Computed values

Cd4HgSeTe4 in #44; HSE; VRH shear modulus G 15.19 GPa; VRH Young's modulus 40.58 GPa; νH 0.336; polycrystalline P-wave velocity 3.188 km s⁻¹; S-wave velocity of the polycrystalline material 1.585 km s⁻¹; Debye characteristic temperature from elastic data 163.4 K
AsBe2P3Si2 in #6; GGA-PBEsol; VRH shear modulus G 63.67 GPa; VRH Young's modulus 155.0 GPa; highest zone-center phonon frequency of the computed cell 612.7 cm⁻¹; alloy formation enthalpy from the Pmn21 parent compounds BeSiP2 and BeSiAs2 5.983 meV atom⁻¹; νH 0.217; polycrystalline P-wave velocity 7.734 km s⁻¹